Calculated properties

crystal  symmetry  theory  result
Sr<sub>2</sub>AgHgCdV<sub>3</sub>O<sub>12</sub>  Ibca  hybrid DFT (HSE06)  calculated direct band gap 3.58 eV
MgAs<sub>2</sub>P<sub>2</sub>  P4<sub>1</sub>2<sub>1</sub>2  r2SCAN+rVV10  E<sub>form</sub> -0.3 eV/atom